Ti3Mo3B4 (space group Amm2), (031) surface plane by r2SCAN -> γ_surf 3.27 J m⁻²
Sc2GeTe4 (space group C2/m) by the Wannier-Mott model (on r²SCAN's masses and permittivity) (remark: by the Wannier-Mott model) -> calculated binding energy of the exciton associated with the optical gap 0.01 eV
Fe2Co3Al (space group P-3m1), (10-13) surface plane by r2SCAN -> γ_surf 2.76 J m⁻²
RuSbS (space group P21/c) by full matrix elements in PBEsol, on HSE06's bands -> electron mobility μ_e (full matrix elements) 19 cm²/(V s), hole mobility μ_h (full matrix elements) 170 cm²/(V s)
CuTaO3 (space group C2/m) by phonons at Γ and the response to a field (r²SCAN+U) -> static relative permittivity supplied to AMSET 12.4, effective polar optical phonon energy ħω_po 66 meV
CaAlGe2 (space group P-3m1) by r2SCAN -> volume 22.0 Å^3/atom
vanadium(IV) oxide(M1) by r²SCAN+U with the gap of HSE06, with independent particles -> film extinction coefficient at 193 nm 1.50, optical constant n of the film at a wavelength of 193 nm 1.91
ordered PbTe0.5S0.5 (space group R-3m), (10-14) surface plane by r2SCAN -> VBM depth below vacuum 4.68 eV
Nd2RuAl3 (space group P63/mmc), (20-21) surface by r²SCAN+rVV10 -> γ_surf 1.61 J m⁻²
CaIn5O8 (space group F-43m) by Meep, on r²SCAN -> dense-line contrast of the mask 99.6 %, mask-induced best-focus difference between two pitches 14.3 nm
Mn3Au11 (space group C2/m), (001) surface plane by r2SCAN -> γ_surf 1.19 J m⁻²
Ti6C3O2 (space group C2/m), (001) surface plane by r2SCAN -> vacuum work function 4.20 eV
ordered Mg0.2Hg0.4Cd0.4Te (space group I-4m2), gap: HSE06, wavelength: 193, period: 100, width: 30, height: 150 by an index that was given by hand (remark: with an index that was given by hand) -> extinction ratio of the wire-grid polarizer at 193 nm 19.1 dB, transmittance of the wire-grid polarizer at 193 nm 28 %, optical constant n of the film at a wavelength of 193 nm 1.56, film extinction coefficient at 193 nm 1.86
Si2Te (space group Cmcm) by r²SCAN+rVV10 -> phonon mean-free-path at a normalised accumulated thermal conductivity of 0.5 at 300 K (Peierls–Boltzmann equation, r²SCAN) 36.3 nm, fractional four-phonon contribution to the inverse lifetime of heat-carrying phonons at 300 K from Boltzmann transport theory at the r2SCAN level 11.0 %
LiTlPbO4 (space group Imma) by HSE06 -> total magnetic moment per atom 0.00 μB per atom
ZnGa2GeN4 (space group Pmn21), (110) surface by r²SCAN+rVV10 -> γ_surf 1.91 J m⁻²